Crystal, Space group, Case, Method, V/N [A^3/atom]
W2TeO9, Cmmm, at 5 GPa, PET-OMAD-S (machine-learned potential), 14.8